amorphous SiO2 with 4.1 OH per 100 Å² of surface, reaction O-[C2H6ClSi]* + HfCl4 → O-HfCl3* + [C2H6ClSi]Cl at a full inhibitor layer of dichlorodimethylsilane (bound by SiMe2Cl2 + H* → SiC2H6Cl* + HCl; 2.8 per nm²), less one molecule per cell,, surface cell area 1.45 nm², p = 10 Pa / transition-state theory on optB88-vdW//r²SCAN+rVV10 (remark: not checked against measurements; one patch of a glass that a learned potential made; the slab has a lower form; with estimated vibrations) / log10 of the site-normalised net rate (s⁻¹) at 150 °C, parallel reactions not considered -14.4 / log10 of the site-normalised net rate (s⁻¹) at 250 °C, parallel reactions not considered -11.8 / log10 of the site-normalised net rate (s⁻¹) at 350 °C, parallel reactions not considered -10.0
Mo(110) (clean surface), reaction [C6H5N]H* + InMe3 → [C6H5N]InMe2* + CH4 (InMe3 = trimethylindium) at a full inhibitor layer of aniline (bound by aniline → C6H6N* + ½ H2; 2.6 per nm²), surface cell area 1.54 nm², p = 10 Pa / transition-state theory on r²SCAN+rVV10 (remark: not checked against measurements; with estimated vibrations) / log10 of the site-normalised net rate (s⁻¹) at 150 °C, parallel reactions not considered -8.2 / log10 of the site-normalised net rate (s⁻¹) at 250 °C, parallel reactions not considered -6.9 / log10 of the site-normalised net rate (s⁻¹) at 350 °C, parallel reactions not considered -6.0